Computed values

NdAl₂Ge₂ in P3̄m1, trigonal; TM; net moment: 0.70 μB/atom
Fe₃Co₄Ge in P4/mmm, tetragonal, Pt on the Co site (Pt_{Co}), 1/16 substitution; PBEsol+DMFT; largest lasting moment of a d shell in the paramagnet: 2.564 μB; largest instantaneous moment of a d shell: 2.772 μB
Cr₃As in Pm3̄n, cubic, neutral Cr-on-As antisite (Cr_{As}), 32-atom supercell; GGA-PBEsol; density of states within about 0.4 eV of the Fermi level: 0.891 states/eV per atom
BaSrPd2P2 in P-3m1, Se substituting for P, 1 in 8; LDA (remark: doubtful: it includes the strain energy of another functional's geometry); substitution energy: -0.80 eV
MnRuBi₄ in P2/m, monoclinic; r²SCAN; density of states within about 0.4 eV of the Fermi level: 0.492 states/eV per atom; spin polarisation near the Fermi level: 6.55 %; largest spin moment on one atom: 3.948 μB
Cs₂Al₂P₂S(110) slab in C2/m, monoclinic, slab thickness = 11.2 Å; HISS+SOC; electron affinity: 0.84 eV
LaNi2GeN in Cmcm, (100) surface, 7.3 Å film; r²SCAN; surface energy: 1.59 J/m2
Pb₃SnS₄ in Pmm2, orthorhombic, neutral Pb-on-S antisite (Pb_{S}) (site 2 of 3), 32-atom host supercell, chemical potentials taken from the elemental phases; vdW-DF-cx (remark: doubtful: it includes the strain energy of another functional's geometry); defect formation energy: 3.17 eV
Ta₂Nb(100) slab in I4/mmm, tetragonal, slab thickness = 8.2 Å; r²SCAN; mean distance to the nearest neighbour: 2.755 Å; distance between the film's outermost nuclei: 6.323 Å; shortest distance between two atoms: 2.707 Å
rubidium iron molybdate (RbFeMo₂O₈) in P3̄, trigonal, (101̄0) face, slab thickness = 14.8 Å; HSE (remark: not the ground state); net moment: 0.42 μB/atom
Bi₂Fe₄O₉ in Pbam, orthorhombic, Zn on the Bi site (Zn_{Bi}), 1/4 substitution; r²SCAN (remark: not the ground state); lattice constant a: 8.079 Å; lattice constant b: 8.352 Å; lattice constant c: 6.054 Å; mean distance from the doped site to its 4 nearest neighbours: 2.055 Å; change in volume per atom: -0.742 %
Hf₃Ir₅ in Pbam, orthorhombic; r²SCAN; calculated band gap: 0.00 eV
PtNi₂(100) slab in C2/m, monoclinic, slab thickness = 11.6 Å; HSE (remark: doubtful: the cells may be in different spin or electronic states, so their differences needn't come from the stated change); net moment: 0.83 μB/atom
LaCuIn(101̄0) slab in P6̄2m, hexagonal, slab thickness = 6.4 Å; GGA-PBEsol; work function: 2.75 eV
AgSn₅(010) slab in Cmmm, orthorhombic, slab thickness = 7.3 Å; r²SCAN; work function: 4.10 eV
4H-Ge in P63/mmc, Ru substituting for Ge (site 2 of 2), 1 in 32; MACE-MPA-0 (machine-learned potential); substitution energy: 1.59 eV
InSb-IV in Cmcm, Co substituting for In (site 1 of 2), 1 in 12; GGA-PBEsol; substitution energy: 1.19 eV
ordered Sr₀.₅Ca₀.₅AuSn in P3̄m1, trigonal; LDA; density of states within about 0.2 eV of the Fermi level: 0.319 states/eV per atom
Ta₃Nb₂CN₄ in P3m1, trigonal, neutral N-on-C antisite (N_{C}), 40-atom supercell; r²SCAN; density of states within about 0.4 eV of the Fermi level: 0.264 states/eV per atom
CuCd₂GaS₄(010) slab in Cm, monoclinic, slab thickness = 3.9 Å; LDA; calculated band gap: 1.58 eV
BaAu₂P₄ in Fddd, orthorhombic; r²SCAN; calculated smallest direct gap: 0.903 eV
ordered In₀.₅Ga₀.₅As₀.₅Sb₀.₅(110) slab in P222₁, orthorhombic, slab thickness = 8.6 Å; PBEsol+D3(BJ); calculated smallest direct gap: 0.951 eV
Cu₂HgSiS₄ in Pmn2₁, orthorhombic, Mo on the Si site (Mo_{Si}), 1/4 substitution; r²SCAN; substitution energy: 1.16 eV
Ba₃Pt₇Ga₂ in C2/m, monoclinic, Al on the Pt site (Al_{Pt}) (6-fold site), 1/21 substitution; GGA-PBEsol; density of states within about 0.4 eV of the Fermi level: 0.379 states/eV per atom